| Crystal | Case | Functional | Remark | Result |
|---|---|---|---|---|
| F-terminated amorphous SiO2 (4.1 F nm⁻²) | RuO4 adsorbed, 1.45 nm² slab cell, gas phase at 10 Pa | transition-state theory on ωB97M-V//r2SCAN+rVV10 | not checked against measurements; one patch of a glass that a learned potential made; the slab has a lower form | log10 of the equilibrium fractional coverage by the intact molecule, ignoring reactions (250 °C) -7.2 |
| bare W(110) | Si2Cl6 adsorbed on a full inhibitor layer of aniline (bound by aniline → C6H6N* + ½ H2; 2.0 per nm²), less one molecule per cell,, 1.48 nm² cell, gas at 10 Pa | transition-state theory on r2SCAN+rVV10 | not checked against measurements; a better pose may have been missed; with estimated vibrations | log10 of the equilibrium fractional coverage by the intact molecule, ignoring reactions (400 °C) -7.8 |